Computed values

## diffusion of the pair of substitutional W and a vacancy on Cu sites along the (211) twin boundary in θ-CuAl2
r2SCAN results
remark: not checked against measurements; the defect's lowest form includes an antisite, and might come apart
segregation energy referenced to the identical defect in bulk CuAl2 (negative values favor segregation): -1.05 eV

## diffusion of the interstitial C along the coincidence interface of Al-terminated θ-CuAl2(001) with TiN(001), commensurate 1:4 interface supercell, rotated 0°, TiN strained 0.3%/0.3%
r2SCAN results
remark: this method missed its lab check; an idealized interface
segregation energy referenced to the identical defect in bulk CuAl2 (negative values favor segregation): 0.11 eV